First-principles data

- PdCuBr₆ [No. 12], atomically thin sheet, 1 layer: HSE06+D3(BJ) VBM depth below vacuum 7.10 eV
- 1T-TiS₂: sX-LDA calculated largest Eg near the Fermi energy 0.359 eV, calculated HOMO-LUMO gap 0.359 eV [experiment: band gap 0.3 eV (CdI2 type, single crystal)]
- AuCu2SiS4 [I-42m], (100) surface, 5.4 Å film: hybrid DFT (HSE06) work function Φ 6.52 eV
- PbSn2ZnSe3S [P1]: DFT (PBEsol) mean nearest-neighbour distance of Se 2.532 angstrom
- SrCu₂O₃ [No. 65], N_{O} center (3-fold site), 1 in 18: DFT (PBEsol) density of states within about 0.4 eV of the Fermi energy 0.354 states/eV per atom
- FeSeS (010) surface [No. 14], 13.8 Å film: DFT (r2SCAN) E_surf 1.22 J m⁻²
- Sc₄HfN₄ (10-11) surface [No. 166], 8.2 Å film: hybrid DFT (HSE06) calculated VBM–CBM gap 0.00 eV
- MgYbGa₄ [No. 187]: DFT (PBEsol) enthalpy of formation -0.43 eV/atom
- La₂AgSn₂ [No. 127]: PET-OMat-S (machine-learned potential) Hill shear modulus 28.57 GPa, Young's modulus (Voigt–Reuss–Hill average) 72.97 GPa, elastic modulus C11 69.67 GPa, elastic modulus C12 39.20 GPa, elastic modulus C13 44.92 GPa, elastic modulus C33 106.1 GPa
- Tl₄ZrTe₄ [No. 12], V_{Te} (q = 0) center (next to 4 Tl and 2 Zr), 27-atom cell: DFT (r2SCAN) average outward displacement of the defect's nearest neighbors 0.375 angstrom, largest displacement magnitude among host-lattice atoms 0.680 angstrom
- Ba₂MgB₂S₆ (100) surface [No. 12], 9.9 Å film: DFT (r2SCAN) calculated VBM–CBM gap 2.15 eV
- Ba₂PtGa [No. 160], V_{Ga} (q = 0) center, 28-atom cell: DFT (r2SCAN) density of states within about 0.4 eV of the Fermi energy 0.847 states/eV per atom
- Mo4SeS2Te5 [Cm]: GW (G0W0@PBE) calculated VBM–CBM gap 0.84 eV
- Rh3Pd [I4/mmm]: DFT (PBEsol) density of states within about 0.4 eV of the Fermi energy 1.474 states/eV per atom
- Zr₄C₂TeSe (11-20) surface [No. 187], 3.5 Å film: DFT (PBEsol) E_surf 1.58 J m⁻²
- CsAuTeSe₂ (001) surface [No. 15], 14.5 Å film: DFT (r2SCAN) CBM depth below vacuum 3.20 eV
- MgCu₂In [No. 194]: mBEEF calculated VBM–CBM gap 0.00 eV
- molybdite (MoO₃), Mn_{Mo} center, 25% Mn: DFT (r2SCAN) net spin magnetisation per cell 1 μB, largest local spin magnetic moment μ_spin 0.854 μB
- InAl₂NP₂ [No. 44]: HSE12s calculated VBM–CBM gap 1.76 eV
- ordered Sn₀.₂₅Si₀.₇₅ (010) surface [No. 44], 19.8 Å film, hydrogen-capped: r2SCAN+rVV10 VBM depth below vacuum 4.39 eV
- NiCd3 [Pm-3m], (111) surface, 9.5 Å film: BLYP calculated VBM–CBM gap 0.00 eV
- Pt₄Cu₃AgBi₈ [No. 164]: PET-MAD-S 1.6 (machine-learned potential) elastic modulus C44 24.07 GPa, max. Γ phonon freq. (computed cell) 204.2 1/cm, mixing energy relative to PtAgBi₂ and PtCuBi₂ in the P-3m1 structure 11.82 meV per atom, Poisson's ratio νH in the Hill approximation 0.348, longitudinal wave velocity of the polycrystalline aggregate 3.036 km s⁻¹, transverse wave speed cT in a polycrystalline solid 1.465 km s⁻¹
- AcTlI, sheet: DFT (PBEsol) VBM depth below vacuum 3.96 eV
- CsScHgF6 [P312], neutral H interstitial, 27-atom cell: DFT (PBEsol) net spin magnetisation per cell 1 μB, largest local spin magnetic moment μ_spin 0.294 μB
- SrCa3Au6Ag2 [F222]: DFT (r2SCAN) density 9.443 g/cm^3, ⟨dNN⟩ 2.874 angstrom, unit-cell edge length a 7.360 angstrom, lattice parameter b 9.470 angstrom, lattice constant c 16.20 angstrom, mean nearest-neighbour (NN) distance of strontium for a coordination number of 12 3.317 angstrom
- Sc4PS2 [Cmcm]: DFT (r2SCAN) volume per atom 18.8 Å³ per atom
- wolframite-type GaTaO₄ [No. 13], Br_{O} center (next to 2 Ga and 1 Ta), 1 in 16: hybrid DFT (HSE06) (remark: doubtful: it includes the strain energy of another functional's geometry) ΔE_sub 6.67 eV
- SiC [No. 8]: r2SCAN+rVV10 density of states within about 0.4 eV of the Fermi energy 0.071 states/eV per atom
- Ag₃SnSe₃ [No. 148], Ag_{Sn} (q = 0) center, 28-atom cell: hybrid DFT (HSE06) density of states within about 0.4 eV of the Fermi energy 0.130 states/eV per atom
- Ge₄C (110) surface [No. 12], 14.4 Å film: BEEF-vdW (remark: doubtful: it includes the strain energy of another functional's geometry) E_surf 0.81 J m⁻²
- Ni₂AuSn₂ [No. 156]: SevenNet-0 (machine-learned potential) elastic modulus C44 17.56 GPa, Poisson's ratio νH in the Hill approximation 0.428, longitudinal wave velocity of the polycrystalline aggregate 3.706 km s⁻¹, transverse wave speed cT in a polycrystalline solid 1.316 km s⁻¹, Debye temperature ΘD from the average sound velocity 171.4 K
- alpha-HgS, Mo_{Hg} center, 1 in 12: r2SCAN+rVV10 lattice constant c 9.607 angstrom, average distance from the dopant site to its 2 nearest neighbors 2.468 angstrom, change in average atomic volume -3.690 %